DFT results

[PBE] zinc blende aluminum phosphide (space group F-43m, cubic), +1.12% shear strain between [110] and [001]: lowest optical phonon at the zone centre (negative if imaginary) = 432.0 cm⁻¹
[PBE] theta-tantalum nitride: lowest optical phonon at the zone centre (negative if imaginary) = 509.3 cm⁻¹
[PET-OMAD-S (machine-learned potential)] marcasite iron disulfide (space group Pnnm, orthorhombic), +1% biaxial strain in the (001) plane: lowest optical phonon at the zone centre (negative if imaginary) = 201.7 cm⁻¹
[MACE-MPA-0 (machine-learned potential)] orthorhombic In3AsSb2 (space group Imm2, orthorhombic), +1.5% uniaxial strain along [100]: lowest optical phonon at the zone centre (negative if imaginary) = 46.78 cm⁻¹